Computed values

Cu2MgO4 in I41/amd; r2SCAN+U+rVV10; bulk modulus 93 GPa
tetragonal Rh₂SrAs₂ in I4/mmm, #139; DFT (r2SCAN); shear modulus 33 GPa; Young's modulus 88 GPa